First-principles data

Q: What does r2SCAN give for ScAlSiO (R$\bar{3}$m)?
A: The atomic volume is 16.0 Å^3/atom.

Q: What does MACE-MPA-0+D3(BJ) (machine-learned potential) give for Cd$_{4}$HgSe$_{5}$ (Cm)?
A: The atomic volume is 29.1 Å^3/atom.

Q: What does PBE give for ScZnTl (P6$_{3}$/mmc)?
A: The lowest zone-center optical phonon frequency (negative if imaginary) is -65.73 1/cm.

Q: What does PBEsol give for TaVH (Cm) (+1% biaxial strain in the (001) plane)?
A: The atomic volume is 11.1 Å^3/atom.

Q: What does PBEsol give for Sr$_{2}$ZrTiO$_{6}$ (P4/mmm)?
A: The lattice constant a is 5.661 Å, the c lattice constant is 4.035 Å, the D$_{calc}$ is 5.270 g/cc, the mean NN distance is 2.142 Å and the d$_{min}$(Ti–any atom) is 1.942 Å.

Q: What does HSE06@PBE give for SnSiO4 (P21)?
A: The calculated band gap is 4.20 eV.

Task: estimate the PBEsol result for InAlN2 (P3m1) (-0.8% biaxial strain in the (0001) plane).
Answer: lowest zone-center optical phonon frequency (negative if imaginary) 140.0 1/cm

Q: What does PBE give for Li$_{2}$TaNbO$_{6}$ (R3)?
A: The formation energy from the elements is -2.77 eV atom⁻¹.

Q: What does PBE give for wurtzite aluminum antimonide (remark: doubtful: it includes the strain energy of another functional's geometry)?
A: The total energy per atom referenced to the zinc-blende (B3) structure is 8.92 meV per atom.

Q: What does PBEsol give for LuInAl2O6 (Cm)?
A: The atomic volume is 12.0 Å^3/atom.

Q: What does PBEsol give for TiCo$_{6}$Ge$_{6}$ (P6/mmm) (+2% biaxial strain in the (11-20) plane, other dimensions held)?
A: The density of states N(E) averaged over approximately E$_{F}$ ± 0.4 eV is 0.864 states/eV per atom, the ΔE vs. the undeformed cell is 14.09 meV per atom and the average in-plane stress (tensile positive) is 8.946 GPa.

Q: What does PBE give for BaSrZrSnO$_{6}$ (F$\bar{4}$3m)?
A: The atomic volume is 14.8 Å^3/atom.

Q: What does PBEsol give for InScO$_{3}$ (P3m1)?
A: The formation energy from the elements is -2.54 eV atom⁻¹.

Task: estimate the HSE06@PBE result for GaSb$_{4}$As$_{5}$ (Cm).
Answer: calculated band gap 1.14 eV

Task: estimate the revTPSS result for MAX-phase Mo$_{2}$GaC.
Answer: density of states N(E) averaged over approximately E$_{F}$ ± 0.2 eV 0.551 states/eV per atom

Q: What does PBE give for CoAg (P-6m2)?
A: The net magnetic moment μ is 0.90 μ_B/atom.